Calculations on AlGaN₂ (#31) with r2SCAN+rVV10 yield a formation energy from the elements of -1.18 eV/atom.

Calculations on Th₆K₇F₃₁ (#146) with r2SCAN, harmonic yield a highest r2SCAN phonon frequency of 525 cm^-1, a r2SCAN minimum phonon frequency ω_min over cell-doubling modes (< 0 if imaginary) of 34 cm^-1, a high-to-low edge ratio of the lowest-lying vibrational band gap at the r2SCAN level (1 if no gap opens) of 1.06, a 1D u_rms(F) at 0 K (r2SCAN) of 0.0687 Å, an average F-projected phonon frequency (r2SCAN) of 252 cm^-1 and a ⟨F⟩_F (r²SCAN) of 86 N/m.

Calculations on AlCu₂O₄ (#10) with r2SCAN+U yield a maximum local magnetic moment of 0.71 μB, a spontaneous magnetization of 0.00 T and an energy change from FM to the most stable non-FM ordering of -3 meV per magnetic atom.

With HSE06 hybrid DFT, we obtain for cubic GeS (#225) a magnetic moment per atom of 0.00 μB/atom.

With strained cells' stresses (r2SCAN+rVV10), we obtain for Te₇S₂ (#5) a longitudinal elastic constant supplied to AMSET of 41 GPa.

Calculations on the (100) Ti₃Bi₆O₁₄Te surface (#30) with r2SCAN meta-GGA yield an E_vac − E_VBM of 5.34 eV.

With r2SCAN meta-GGA, we obtain for CsB₂AsO₆ (#33) a ρ_calc of 3.46 g/cm^3, an energy relative to competing phases of 11 meV/atom and an energy of cohesion of 5.42 eV/atom.

Calculations on the (110) surface of MgGaAlGeAs4 (I-4) with r2SCAN meta-GGA yield a specific surface energy of 0.73 J/m².

With r2SCAN meta-GGA, we obtain for GaBaON (#61) a calculated E_gap of 2.77 eV.

With AMSET without the carriers' screening of phonons (r2SCAN's bands fitted to HSE06's, with spin-orbit coupling), we obtain for W₂NbCuTe₆ (#36) (temperature: 600, bands: hse06, carriers: holes, doping: 19) an AMSET-calculated hole mobility μh at 600 K of 139 cm²/Vs, an AMSET hole mobility along the second-best axis at 600 K of 169 cm²/Vs, a Fröhlich scattering fraction for holes in the impurity-free crystal at 600 K of 76 %, a hole POP scattering rate at 600 K (undoped crystal) of 13.4 per ps, a μh (p = 10¹⁹ cm⁻³, 600 K, AMSET) of 91 cm²/Vs and an electrical conductivity σ computed with AMSET for 10¹⁹ cm⁻³ hole doping at 600 K of 145 S/cm.

With r2SCAN meta-GGA, we obtain for ScHgTe (#129) a modulus of rigidity of 20 GPa and a modulus of elasticity of 54 GPa.

Calculations on BiGeTe₃ (#148) with r2SCAN+rVV10 yield a K0 of 24 GPa.

With r2SCAN meta-GGA, we obtain for InN (#62) a formation energy from the elements of -0.06 eV/atom. Measurements on InN (P63mc) find a formation enthalpy of -4.8 kcal/mol (298 K).

With r2SCAN+rVV10, we obtain for (C₂H₆)(CH₄)(HCl)₂(PBrF₂) (#2) a ρ_calc of 1.60 g/cm^3, an energy relative to competing phases of 43 meV/atom and an energy of cohesion of 3.48 eV/atom.

Calculations on NF₃ (#205) with r2SCAN+rVV10 yield a ρ_calc of 2.16 g/cm^3, an energy relative to competing phases of 6 meV/atom and an energy of cohesion of 2.43 eV/atom.

With Boltzmann equation in PET-MAD, on a structure that the potential relaxed and DFT didn't, we obtain for ZnAl3ZrN5 (R3m) (temperature: 300) an off-diagonal fraction κOD/κL at 300 K (phonon Boltzmann transport, MLFF) of 0.78 %, a τ_4ph⁻¹/τ_tot⁻¹ for heat-carrying phonons at T = 300 K (machine-learned potential, Boltzmann equation) of 4.7 %, a MLIP-BTE mean free path Λ50 at 50% thermal conductivity accumulation at 300 K of 37.1 nm, an aa component of the lattice thermal conductivity tensor at 300 K (phonon Boltzmann equation, ML interatomic potential) of 37.42 W/(m·K), a κ_lat along the b axis at 300 K from the phonon Boltzmann equation with a machine-learned potential of 37.42 W/(m·K) and a c-axis lattice thermal conductivity at 300 K from the Boltzmann transport equation with a machine-learned potential of 10.73 W/(m·K).